Calculated properties

Q: What does rev-vdW-DF2 with spin-orbit coupling give for a 5-layer stack of WS2 in AbA CaC AbA BcB CaC stacking (registry given bottom first, anions in caps) (remark: not checked against measurements)?
A: The EC − E_vac,top at 0.53 of the Γ→K path is -4.524 eV, the layer-resolved CBM weight (layer 1, numbered bottom to top) is 15 %, the layer-resolved CBM weight (layer 2, numbered bottom to top) is 45 %, the layer-resolved CBM weight (layer 3, numbered bottom to top) is 29 %, the layer-resolved CBM weight (layer 4, numbered bottom to top) is 10 % and the layer-resolved CBM weight (layer 5, numbered bottom to top) is 2 %.